formula	space group	case	theory	nearest-neighbor distance averaged over all atoms [Å]	extent of the slab's atomic coordinates along the surface normal [Å]	minimum distance between any two atoms [Å]
HfVGe (100)	P4/nmm	14.6 Å film	r2SCAN	2.609	13.14	2.513
HgZnSSe (110)	P222₁	8.1 Å film	HSE06	2.386	6.869	2.271
RhCo	I41/amd	(100) surface, 3.6 Å film	PBEsol	2.420	2.001	2.382
ScInAlN3	C2/c	(010) surface, 4.7 Å film	r2SCAN	2.043	3.546	1.906